Simulation summary

Crystal, Space group, Case, Functional, Result
InAl₃As₄, #215, "Siᵢ defect, ordered phase of the alloy", DD-RSH-CAM, "closest silicon–aluminum distance, charge state +2 2.67 Å; closest silicon–aluminum distance, charge state 0 2.32 Å; closest silicon–aluminum distance, charge state -2 2.36 Å"
GaAl₃P₄, #215, "Si_{P} defect, ordered phase of the alloy", hybrid DFT (HSE06), "closest silicon–aluminum distance, charge state +1 2.45 Å; Si displacement from the ideal lattice site, charge state +1 0.06 Å; closest silicon–gallium distance, charge state 0 2.37 Å; Si displacement from the ideal lattice site, charge state 0 0.10 Å"